Simulation summary

- InGaAlBN<sub>4</sub> [#6]: DFT-PBE (remark: doubtful: the cell and its end members may not have kept one structure) energy of mixing ΔE<sub>mix</sub> (reference states: InGaAl<sub>2</sub>N<sub>4</sub> and InGaB<sub>2</sub>N<sub>4</sub>, both in space group Pm) -6.860 meV per atom